crystal	symmetry	theory	remark	result
Al1 In2 N3	No. 156	rMGGAC	-	calculated band-gap energy 0.9 eV
Au2 In2 Sb1	No. 164	LDA	doubtful	mean density of states in a window of roughly ±0.2 eV centred on EF 0.386 states/eV per atom